reaction cyclo[C(CH2CH3)CH2CH2CHCH]* → EtCpH* + H* on Ru(0001), EtCpH: 1-ethylcyclopentadiene
functional: RPBE//rev-vdW-DF2
activation barrier relative to the adsorbed reactant: 0.41 eV